Ti substituting for Sb in a sheet of Cu2Sb2S5 (1 in 8) was studied in r²SCAN, where its doped-site bond distance d$_{avg}$, averaged over the 3 nearest neighbours equals 2.336 Å.

A Br atom occupying an O lattice site (site 4 of 6) in TaNbO$_5$ [#10] (1 out of 20) was studied in r²SCAN, where its doped-site bond distance d$_{avg}$, averaged over the 3 nearest neighbours equals 2.728 Å and its relative variation of the volume per atom equals 6.686 %.

Within r²SCAN, a W atom occupying a Bi lattice site in Pd$_3$Bi$_2$S$_2$ [#199] (1 out of 8) is found to have a doped-site bond distance d$_{avg}$, averaged over the 3 nearest neighbours of 2.343 Å and a relative variation of the volume per atom of -2.462 %.

A Pt atom occupying a Cu lattice site (site 3 of 3) in Cu$_2$C$_3$S$_3$ [#2] (1 out of 8) was studied in GGA-PBEsol (remark: doubtful: the cells may differ in a second way, such as a distortion that only some of them made, so their differences needn't come from the stated change), where its doped-site bond distance d$_{avg}$, averaged over the 3 nearest neighbours equals 2.395 Å.